diamond cubic Si in Fd-3m, Al on Si's site next to interstitial Co, charge 0, spin 1, about C3v symmetry, nucleus: Si with 3 Si at 2.35 Å, 1 Al at 2.47 Å and 1 Co at 2.70 Å, 2.7 Å from the atom with the most spin, mean of 3 alike | PBEsol on HSE06 geometries | site spin magnetisation (Voronoi-cell integration) 0.043 electrons